DFT results

Within GGA-PBEsol, VNi8 [I4/mmm, no. 139] is found to have an atomic volume of 10.5 Å³/atom.